{"compound": "LaNbAsO", "space_group": "P4/nmm", "method": "r²SCAN", "average partial charge on lanthanum by Bader partitioning [e]": 2.00, "average partial charge on niobium by Bader partitioning [e]": 0.76, "average partial charge on arsenic by Bader partitioning [e]": -1.41, "average partial charge on oxygen by Bader partitioning [e]": -1.34}
{"compound": "Sc5TiAu6", "space_group": "Immm", "method": "r²SCAN", "average partial charge on scandium by Bader partitioning [e]": 1.65, "average partial charge on titanium by Bader partitioning [e]": 1.15, "average partial charge on gold by Bader partitioning [e]": -1.57}
{"compound": "NaCa3OsO6", "space_group": "R-3c", "method": "r²SCAN", "average partial charge on sodium by Bader partitioning [e]": 0.85, "average partial charge on calcium by Bader partitioning [e]": 1.59, "average partial charge on osmium by Bader partitioning [e]": 2.21, "average partial charge on oxygen by Bader partitioning [e]": -1.31}
{"compound": "K2LiV5O14·5H2O", "space_group": "P-1", "method": "r²SCAN", "average partial charge on potassium by Bader partitioning [e]": 0.90, "average partial charge on lithium by Bader partitioning [e]": 0.92, "average partial charge on vanadium by Bader partitioning [e]": 2.30, "average partial charge on oxygen by Bader partitioning [e]": -1.07, "average partial charge on hydrogen by Bader partitioning [e]": 0.61}
{"compound": "NbFe4Pt", "space_group": "F-43m", "method": "r²SCAN", "average partial charge on niobium by Bader partitioning [e]": 1.25, "average partial charge on iron by Bader partitioning [e]": -0.03, "average partial charge on platinum by Bader partitioning [e]": -1.15}
{"compound": "Au3Ba5", "space_group": "C2/m", "method": "r²SCAN", "average partial charge on barium by Bader partitioning [e]": 1.01, "average partial charge on gold by Bader partitioning [e]": -1.69}
{"compound": "Cu2UBa2As4", "space_group": "C2/m", "method": "r2SCAN+rVV10", "average partial charge on barium by Bader partitioning [e]": 1.31, "average partial charge on uranium by Bader partitioning [e]": 1.72, "average partial charge on copper by Bader partitioning [e]": 0.15, "average partial charge on arsenic by Bader partitioning [e]": -1.16}
{"compound": "In2AuLiTe4", "space_group": "I-42m", "method": "r2SCAN+rVV10", "average partial charge on lithium by Bader partitioning [e]": 0.87, "average partial charge on gold by Bader partitioning [e]": -0.24, "average partial charge on indium by Bader partitioning [e]": 0.83, "average partial charge on tellurium by Bader partitioning [e]": -0.57}